{"compound": "vanadium aluminum indium carbide V4AlInC2", "space_group": "P-6m2", "system": "(1,1) superlattice", "method": "PBEsol", "E_f [eV/atom]": -0.5}
{"compound": "YLuBi2O8", "space_group": "P-1", "system": "2 + 2 superlattice", "method": "PBEsol", "E_f [eV/atom]": -2.1}
{"compound": "lutetium indium lead carbide Lu6InPbC2", "space_group": "P4/mmm", "system": "(1,1) superlattice", "method": "PBEsol", "E_f [eV/atom]": -0.6}
{"compound": "Cs2Al2BiAsH2", "space_group": "P3m1", "system": "(2,2) superlattice", "method": "LDA", "E_f [eV/atom]": -0.4}
{"compound": "Ca2Rh2SiGeN2", "space_group": "P21/m", "system": "(2,2) superlattice", "method": "PBEsol", "E_f [eV/atom]": -1.0}
{"compound": "chalcopyrite CdSiAs2", "experiment": "formation enthalpy = -74.5 kJ/mol", "method": "SevenNet-l3i5+D3(BJ) (machine-learned potential)", "E_f [eV/atom]": -0.1}
{"compound": "LiBS2", "space_group": "I-42d", "method": "RPA@r2SCAN", "E_f [eV/atom]": -1.0}
{"compound": "intermetallic CaAuBi", "space_group": "P63mc", "method": "SevenNet-0 (machine-learned potential)", "E_f [eV/atom]": -0.7}
{"compound": "hafnium niobium silicide Hf3Nb3Si2", "space_group": "R32", "system": "(1,1) superlattice", "method": "HSE06", "remark": "doubtful: it includes the strain energy of another functional's geometry", "E_f [eV/atom]": -0.3}
{"compound": "Au3CuIn", "space_group": "P3m1", "method": "r2SCAN+rVV10", "remark": "doubtful: it includes the strain energy of another functional's geometry", "E_f [eV/atom]": 0.0}
{"compound": "Ni2AlSiGe2", "space_group": "P1", "method": "HSE06", "remark": "doubtful: it includes the strain energy of another functional's geometry", "E_f [eV/atom]": -0.4}
{"compound": "Ga2VPO8", "space_group": "P-4", "system": "2 + 2 superlattice", "method": "HSE06", "E_f [eV/atom]": -2.3}
{"compound": "palladium silver selenide PdAg2Se", "space_group": "Cmcm", "method": "PET-OMAD-S (machine-learned potential)", "E_f [eV/atom]": -0.1}
{"compound": "Hf2Ti2PdCu", "space_group": "Cmm2", "system": "2 + 2 superlattice", "method": "r²SCAN", "E_f [eV/atom]": -0.3}
{"compound": "intermetallic WNi3", "space_group": "P4/mmm", "method": "RPA@r2SCAN", "E_f [eV/atom]": 0.1}
{"compound": "PtPdGe", "space_group": "P4/nmm", "method": "r²SCAN", "E_f [eV/atom]": -0.5}